Simulation summary

Q: What does GGA-PBEsol give for LaAgMoWO8 [I-4]?
A: The mixing enthalpy with respect to I-4 LaAgMo2O8 and I-4 LaAgW2O8 is -1.106 meV/atom and the orientationally averaged effective hole mass (harmonic average) is 5.296 m_e.